Crystal, Case, Functional, Remark, Mean initial-state Ti 2p binding energy shift relative to the electrode-interior average [eV], Lower end of the range of initial-state Ti 2p XPS shifts relative to the mean line within the electrode [eV], "Maximum initial-state contribution to the Ti 2p binding-energy shift, measured from the mean line inside the electrode [eV]"
TiN(111)/a-HfO2/TiN(111) stack with 5.2 extra O atoms per nm², model's 30 Ti atoms bonded to six N in the electrode in a stack, PBEsol on r2SCAN geometries, "atoms' shifts narrowly missed their lab check; one small model of the interface; the stack has a lower, rebuilt form", 0.00, -0.06, 0.07